First-principles data

Within ωB97M-V//ωB97X-D3(BJ), the gas-phase dissociation Nb(O)Et3⁺ (rearranged) → Nb(O)Et2 + C2H5⁺ (remark: not checked against measurements) is found to have a D(0 K) of 2.74 eV.

P substituting for Co at the coincidence interface of Si-terminated CoSi2(111) with N-terminated wurtzite AlN(000-1) (one impurity atom per 1.10 nm², near-coincidence match of 9:13 surface cells, in-plane rotation 13.9°, misfit accommodated by straining AlN 0.7% and 0.7%) was studied in r2SCAN (remark: not checked against measurements; an idealized interface, with no sites tried inside the AlN; the conductor would break within itself first), where its bulk-to-free-surface segregation energy of a substitutional solute, bulk CoSi2 to CoSi2 fracture surface (negative ⇒ segregation favoured) equals -1.78 eV.

Within DD-r2SCAN, a H–Ga defect pair (H_i–Ga_Al) in alpha-aluminum oxide (μ_tot(q = -2) = 1 μB, μ_tot(q = -3) = 0 μB, q = -3 in a metastable atomic configuration) (remark: the pair isn't bound at some charges; such values missed their lab check) is found to have a vertical optical ionization energy, electron to the conduction band, initial charge state -3 of 2.43 eV and a vertical emission energy for radiative hole capture at charge state -3 of 7.72 eV.

the gas-phase reaction AlF3(py) → AlF3 + pyridine (py: pyridine) was studied in a collision-limit estimate on CCSD(T)//PBE0-D3(BJ) (remark: not checked against measurements), where its log₁₀ of the upper-bound high-pressure-limit rate coefficient in s⁻¹ at 200 °C equals -1.5 and its log₁₀ of the upper-bound high-pressure-limit rate coefficient in s⁻¹ at 300 °C equals 1.9.

Within rev-vdW-DF2, the reaction Ti(cyclo[CCHCHCHCH])* → Ti* + cyclo[CCHCHCHCH]* on N/Ti-terminated TiN(100) (remark: this method missed its lab check) is found to have a forward activation barrier from the adsorbed reactant of 2.98 eV.

The reaction N-SiH3* + N2H4 → N-SiH2(NHNH2)* + H2 (co-reactant's ligand exchange; following N-H* + SiH3(NiPr2) → N-SiH3* + HNiPr2; the grafted Si is bonded to one NH of the surface) on β-phase Si3N4(0001) at coverages of 6.0 NH2 nm⁻² and 6.0 NH nm⁻² (slab area 1.50 nm² per cell) was studied in HSE06-D3(BJ)//r2SCAN+rVV10 (remark: the saddle covers only a later part of the step), where its calculated thin-slab Eg at the TS including surface states equals 4.44 eV.

Within HSE06 ΔSCF on r2SCAN+rVV10 geometries, a C atom (bonded to O and 2 C; one of 2 alike) of intact adsorbed acetylacetone (enol) on amorphous HfO2 surface at a coverage of 6.7 F atoms per nm² (surface concentration Γ = 0.84 nm⁻²) (remark: not checked against measurements; one small patch, and a learned potential made the glass; the surface is metastable, as it has a lower form; less sure, as electrons probably drifted into a level that the hole pulls down) is found to have a ΔBE of C 1s with respect to C bonded to O and 2 C in isolated acetylacetone (C-O 1.25 Å, C-C 1.43 to 1.50 Å) of 0.77 eV.

HF-induced Ge-Ge bond breaking in Ge(GeH3)(OH)2-GeH3 (a germanium cluster model) in water (microsolvated by 2 additional H2O, c(etchant) = 1 mol/L, direct path without an adduct) was studied in ωB97M-V/C-PCM//B3LYP-D4 (remark: this method missed its lab check; the change with temperature is unreliable; ωB97M-V's barriers for Ge and SiGe are far above those from measured etch rates), where its per-bond log10 TST rate (rate in s⁻¹) for 1 M etchant at T = 80 °C equals -10.7.

Within r2SCAN with a full core hole, an O atom (neighbours Ga at 1.83 Å (which has 4 O), In at 2.12 Å (4 O), In at 2.13 Å (4 O); 2.69 Å from the defect) at an O vacancy (charge 0; the missing O was bonded to 3 In; nearest metals In at 1.4 Å, In at 2.1 Å, In at 2.2 Å, Ga at 3.1 Å and Zn at 3.3 Å) in a-InGaZnO (In:Ga:Zn = 2:3:1) (remark: such values missed their lab check; a learned potential made the glass) is found to have a ΔE_onset (O K-edge XAS, relative to the same atom without the defect) of -0.78 eV and an O K-edge XAS centroid shift vs. the same atom in the defect-free structure of -0.20 eV.

Within RPBE, a 2-atom Ti cluster on W(110), with half a layer of O in threefold hollows (2×1) (lowest form found, including any reaction with the surface) (remark: the same calculation in r2SCAN+rVV10 missed its lab check; it reacts with the surface, and a lower structure may well be missing) is found to have a per-atom dissociation energy of the supported cluster into isolated adatoms of 0.85 eV, a ΔE per atom relative to bulk metal of -1.06 eV and an energy released per atom on forming the adsorbed cluster from free gas-phase atoms (positive if exothermic) of 5.87 eV.

Within HSE06 ΔSCF on r2SCAN geometries, the metal atom (of those within 4 Å) whose 1s level changes most at an O vacancy (charge +2) in amorphous InZnO_x (In/Zn = 5/1) (remark: not checked against measurements; a learned potential made the glass; some sites aren't minima in HSE06; some sites include a lasting rearrangement of the glass) is found to have a 1σ spread of the In 3d core-level binding-energy shift over 28 sites where that atom is In of 0.30 eV.

Within HSE06 ΔSCF on r2SCAN geometries, Li on Al's site next to Si on Al's site in wurtzite AlN (P63mc) (charge -1, atom: Li with 4 N at 2.00 to 2.10 Å, part of the defect) (remark: such values missed their lab check, which had only other elements) is found to have a Li 1s core-level binding energy shift relative to substitutional Li on the Al site in charge state -2 of 0.63 eV.